With LDA, we obtain for Zr2Ir2SnAl (P-6m2) a density of states N(E) averaged over approximately EF ± 0.2 eV of 0.638 states/eV per atom. Calculations on Hf2N (I41/amd) with LDA (VWN) yield a density of states N(E) averaged over approximately EF ± 0.2 eV of 0.422 states/eV per atom.